the Rh2TaGa (213) surface (space group I4/mmm, No. 139) was studied in r2SCAN, where its WF equals 4.61 eV. the Ti2ZnAl (110) surface (space group P4/mmm, No. 123) was studied in PBEsol, where its WF equals 4.03 eV. the CsCl-type YAl (310) surface was studied in r2SCAN, where its WF equals 3.40 eV. the Hf3Co8Ga (0001) surface (space group R-3m, No. 166) was studied in r2SCAN, where its WF equals 3.87 eV. The (100) surface of Sc3N2 (space group C2/m) was studied in r2SCAN, where its WF equals 2.59 eV. Within r2SCAN, the (150) surface of CaAgIn4 (space group Cmcm) is found to have a WF of 3.86 eV. the Tb6Ni2Ga (101) surface (space group Immm, No. 71) (no spin) was studied in r2SCAN, where its WF equals 3.52 eV. Within r2SCAN, the (100) surface of Pt2Al (space group Pmma) is found to have a WF of 5.03 eV. The (130) surface of TaV2C (space group Cmcm) was studied in r2SCAN+rVV10, where its WF equals 4.57 eV. Within r2SCAN, the (011) surface of VMo (space group Cmmm) is found to have a WF of 3.90 eV. the ScCoC2 (110) surface (space group P4/nmm, No. 129) (no spin) was studied in r2SCAN, where its WF equals 3.68 eV. Within r2SCAN, the (0001) surface of CdNi4O8 (space group R-3m) is found to have a WF of 5.10 eV. Within r2SCAN+rVV10, the Sc2RuAg (331) surface (space group Fm-3m, No. 225) is found to have a WF of 3.66 eV. The (211) surface of Co5Ir4 (space group I4/mmm) was studied in r2SCAN, where its WF equals 4.84 eV. the ThIr2Si2 (100) surface (space group P4/nmm, No. 129) was studied in r2SCAN, where its WF equals 4.23 eV. the Ti3MoIr2 (21-32) surface (space group P-3m1, No. 164) was studied in r2SCAN, where its WF equals 3.82 eV. the tau1-Fe3Al3Si2 (100) surface was studied in r2SCAN, where its WF equals 4.46 eV. the Ba5ScO6 (131) surface (space group C2/m, No. 12) was studied in r2SCAN, where its WF equals 2.55 eV. Within r2SCAN, the (100) surface of Ca3Pt2Ga2 (space group Pbcm) is found to have a WF of 2.86 eV. Within r2SCAN+rVV10, the Sr2Te (10-14) surface (space group R-3m, No. 166) is found to have a WF of 2.59 eV. the TbAl4 (121) surface (space group Imma, No. 74) was studied in r2SCAN, where its WF equals 4.06 eV. the Mg2GeN2 (100) surface (space group P42/mbc, No. 135) was studied in PBEsol, where its WF equals 4.18 eV. Within r2SCAN, the Nb3Mo (210) surface (space group Fm-3m, No. 225) is found to have a WF of 3.94 eV. the Heusler LaAg2In (211) surface was studied in r2SCAN, where its WF equals 3.35 eV.